Computed values

single tungsten adatom on Mo(110) whose surface layer is a quarter Pd; r2SCAN+rVV10 (remark: the added element's arrangement is assumed); shortest distance to an Mo atom at the transition state of the lowest-barrier hop 2.24 Å; adatom z coordinate at the saddle point of the easiest hop, with the clean surface's topmost atom at z = 0 1.69 Å; Bader partial charge at the lowest-barrier hop's transition state 0.07 e; absolute value of the Hirshfeld-projected spin moment on the adatom, easiest-hop TS 0.00 Bohr magnetons